Simulation summary

willemite-II Si3N4, under an applied pressure of 1.5 GPa; optB88-vdW (remark: doubtful: it includes the strain energy of another functional's geometry); enthalpy relative to the P31c phase 70.59 meV atom⁻¹